r²SCAN run on Sc4RuPt2 (R-3m) finished: mean Bader basin volume V_Bader of Sc = 11.2 Å^3, mean Bader basin volume V_Bader of Ru = 22.4 Å^3, mean Bader basin volume V_Bader of Pt = 33.1 Å^3
r2SCAN+rVV10 run on LaSn3S6 (P21/m) finished: mean Bader basin volume V_Bader of La = 20.2 Å^3, mean Bader basin volume V_Bader of Sn = 18.3 Å^3, mean Bader basin volume V_Bader of S = 27.2 Å^3
r²SCAN run on NbV2Co9 (P4/mmm) finished: mean Bader basin volume V_Bader of Nb = 12.0 Å^3, mean Bader basin volume V_Bader of V = 9.0 Å^3, mean Bader basin volume V_Bader of Co = 11.6 Å^3
r²SCAN run on YPd2Zn3 (P6/mmm) finished: mean Bader basin volume V_Bader of Y = 16.1 Å^3, mean Bader basin volume V_Bader of Pd = 19.6 Å^3, mean Bader basin volume V_Bader of Zn = 15.4 Å^3
r²SCAN run on LiLuOSe (P4/nmm) finished: mean Bader basin volume V_Bader of Li = 3.4 Å^3, mean Bader basin volume V_Bader of Lu = 13.2 Å^3, mean Bader basin volume V_Bader of O = 12.2 Å^3, mean Bader basin volume V_Bader of Se = 36.0 Å^3
r²SCAN run on PrPt4B (P6/mmm) finished: mean Bader basin volume V_Bader of Pr = 18.7 Å^3, mean Bader basin volume V_Bader of Pt = 18.6 Å^3, mean Bader basin volume V_Bader of B = 6.3 Å^3
r2SCAN+rVV10 run on BaTa4S8 (P-1) finished: mean Bader basin volume V_Bader of Ba = 28.5 Å^3, mean Bader basin volume V_Bader of Ta = 13.1 Å^3, mean Bader basin volume V_Bader of S = 23.5 Å^3
r²SCAN run on Rb2Sc(IO3)6 (R-3) finished: mean Bader basin volume V_Bader of Rb = 25.1 Å^3, mean Bader basin volume V_Bader of Sc = 8.3 Å^3, mean Bader basin volume V_Bader of I = 16.8 Å^3, mean Bader basin volume V_Bader of O = 15.9 Å^3
r²SCAN run on Mg2ZrNbN4 (P2/m) finished: mean Bader basin volume V_Bader of Mg = 4.8 Å^3, mean Bader basin volume V_Bader of Zr = 10.3 Å^3, mean Bader basin volume V_Bader of Nb = 10.5 Å^3, mean Bader basin volume V_Bader of N = 14.3 Å^3
r2SCAN+rVV10 run on Na2Bi2PaSe6 (C2/m) finished: mean Bader basin volume V_Bader of Na = 9.7 Å^3, mean Bader basin volume V_Bader of Bi = 23.4 Å^3, mean Bader basin volume V_Bader of Pa = 21.5 Å^3, mean Bader basin volume V_Bader of Se = 37.4 Å^3
r2SCAN+rVV10 run on C8H12Br2O (P-1) finished: mean Bader basin volume V_Bader of C = 7.7 Å^3, mean Bader basin volume V_Bader of H = 6.2 Å^3, mean Bader basin volume V_Bader of O = 13.2 Å^3, mean Bader basin volume V_Bader of Br = 33.8 Å^3
r²SCAN run on MgHf2Co2Ir2Al (P-4m2) finished: mean Bader basin volume V_Bader of Mg = 5.0 Å^3, mean Bader basin volume V_Bader of Hf = 12.5 Å^3, mean Bader basin volume V_Bader of Co = 15.6 Å^3, mean Bader basin volume V_Bader of Ir = 26.6 Å^3, mean Bader basin volume V_Bader of Al = 6.5 Å^3
r²SCAN run on Th2Fe17H3 (R-3m) finished: mean Bader basin volume V_Bader of Th = 20.8 Å^3, mean Bader basin volume V_Bader of Fe = 12.8 Å^3, mean Bader basin volume V_Bader of H = 4.6 Å^3
r²SCAN run on NbRuPt (Cmcm) finished: mean Bader basin volume V_Bader of Nb = 12.6 Å^3, mean Bader basin volume V_Bader of Ru = 15.2 Å^3, mean Bader basin volume V_Bader of Pt = 18.7 Å^3
r2SCAN+rVV10 run on C19H18O (C2) finished: mean Bader basin volume V_Bader of C = 10.6 Å^3, mean Bader basin volume V_Bader of H = 6.1 Å^3, mean Bader basin volume V_Bader of O = 17.0 Å^3
r²SCAN run on In2WO6 (P212121) finished: mean Bader basin volume V_Bader of In = 11.7 Å^3, mean Bader basin volume V_Bader of W = 8.5 Å^3, mean Bader basin volume V_Bader of O = 13.1 Å^3